Calculated properties

| Formula | System | Method | Remark | Result |
|---|---|---|---|---|
| the reaction Rh(C2H4)2(acac)* → Rh(CH3C(O)CHC(CH2)O)(C2H4)2* + H* on Rh(211) precovered with 5.6 Al per nm² | 1.78 nm² cell, acac: acetylacetonate | RPBE//rev-vdW-DF2 | it may split as it lands | intrinsic activation energy of the surface step, from the adsorbed reactant 1.21 eV |
| elementary step Al(CH₃)I₂* + * → Al(CH₃)I* + I* on Mo(110) | - | optB88-vdW//rev-vdW-DF2 | the same calculation in rev-vdW-DF2 missed its lab check; a bond is so stretched that an adsorbate may be little more than its pieces; a pose with a barely broken bond is lower | intrinsic activation energy of the surface step, from the adsorbed reactant 0.12 eV |
| N₂O* → N₂* + O* on ethylbenzene-precovered Ru(0001) (1.3 molecules/nm²) | 1.59 nm² cell, PhEt: ethylbenzene | optB88-vdW//rev-vdW-DF2 | the same calculation in rev-vdW-DF2 missed its lab check on clean surfaces' barriers | intrinsic activation energy of the surface step, from the adsorbed reactant 0.12 eV; reverse activation barrier from the separately adsorbed products 2.87 eV; TS energy vs. gas-phase reactant -1.33 eV |
| the reaction IrCp(CO)2* → Ir(cyclo[CCHCHCHCH])(CO)2* + H* on Ir(111) precovered with 1.2 (Cp) per nm² | 1.61 nm² cell | RPBE//rev-vdW-DF2 | an adsorbate's ring lies on the surface, and has nearly left its metal | intrinsic activation energy of the surface step, from the adsorbed reactant 0.72 eV |
| Al–N(CH₃)₂ bond scission in adsorbed Al(N(CH₃)₂)2(EtCp) giving Al(N(CH₃)₂)(EtCp)* + N(CH₃)₂* on NiAl(100) with Al termination | - | RPBE//rev-vdW-DF2 | an adsorbate's ring lies on the surface, and has nearly left its metal | intrinsic activation energy of the surface step, from the adsorbed reactant 0.76 eV |
| reaction Ru(Me-amd)2(CO)2* → Ru(Me-amd)(CO)2* + Me-amd* on Al-terminated RuAl(100) precovered with 1.9 Me-amd per nm² | 1.61 nm² cell, Me-amd: N,N'-dimethylacetamidinate | RPBE//rev-vdW-DF2 | DFT didn't follow the whole path; the reactant is unbound in this method, so this means little | intrinsic activation energy of the surface step, from the adsorbed reactant 0.36 eV |